First-principles data

| Crystal | Space group | Functional | Magnetic moment [μB/atom] |
|---|---|---|---|
| InSb2Te4 | R-3m, #166 | vdW-DF3-opt2 | 0.00 |
| lanthanum palladium selenide La5PdSe4 | I4/m, #87 | r²SCAN | 0.00 |
| CaZrGeO5 | P-1, #2 | HSE06 | 0.00 |
| strontium thorium vanadium oxide SrThV2O8 | I-4m2, #119 | r²SCAN | 0.00 |